bare (110)-oriented tungsten surface, ordered monolayer of the carboxylic acid C13H10O2 (R-COOH → RCOO* + ½ H2, R = biphenyl-4-yl), coverage 3.54 molecules nm⁻², 1 per surface cell by BEEF-vdW on rev-vdW-DF2 geometries (remark: this kind of calculation missed its lab check; such changes were mostly too negative; a carboxylate has bent over, and binds through its carbon too) → change in work function on coating -0.91 eV